tetragonal Ni8Cr (I4/mmm), substitutional zinc on the nickel site (next to 1 Cr and 11 Ni), 1 in 24 | PBEsol | density of states within about 0.4 eV of the Fermi level: 1.496 states/eV per atom | spin polarisation near the Fermi level: -3.63 % | largest spin moment on one atom: 0.091 μB
monoclinic ZrCu2S3 (110) surface (C2/m), 10.9 Å film | r2SCAN+D3(BJ)-ATM | electron affinity: 4.6 eV